First-principles data

r²SCAN run on stannite Cu2ZnGeS4, -1% (001) biaxial strain finished: cell volume per atom = 18.4 A^3/atom
HISS run on CdRh2Zn (Fm-3m) finished: cell volume per atom = 14.8 A^3/atom
HSE run on HfPt5Al4 (P4/mmm) finished: cell volume per atom = 15.1 A^3/atom
vdW-DF-cx run on LiZrRuBi (F-43m) finished: cell volume per atom = 17.5 A^3/atom
vdW-DF-cx run on Cu2ZnSiS2Te2 (C2) finished: cell volume per atom = 22.3 A^3/atom
GGA-PBEsol run on YAuP (P-6m2) finished: cell volume per atom = 19.4 A^3/atom
GGA-PBEsol run on CaMgHf2O6 (Imm2) finished: cell volume per atom = 12.1 A^3/atom
r²SCAN run on Mg2InRu3Ir3Sn3 (Imm2) finished: cell volume per atom = 15.9 A^3/atom
HSE run on VRhSb (F-43m), at 7.5 gigapascals finished: cell volume per atom = 17.6 A^3/atom
MACE-MPA-0 (machine-learned potential) run on TlAsTe2 (R3m) finished: cell volume per atom = 31.7 A^3/atom
HSE run on Ti6SiSn2 (P-62m) finished: cell volume per atom = 17.7 A^3/atom
r²SCAN+rVV10+SOC run on W2MoRu (Fm-3m) finished: cell volume per atom = 15.2 A^3/atom
MACE-MPA-0 (machine-learned potential) run on InAl2N3 (I-4m2) finished: cell volume per atom = 12.2 A^3/atom
HSE06+D3(BJ) run on In2Bi2Se5 (P-3m1), -1.5% biaxial strain in the (0001) plane finished: cell volume per atom = 25.4 A^3/atom
PET-MAD-S 1.6 (machine-learned potential) run on CaYAu2Zn2 (C2/m) finished: cell volume per atom = 21.2 A^3/atom
GGA-PBEsol run on Pt3Cu2 (P-3m1) finished: cell volume per atom = 13.8 A^3/atom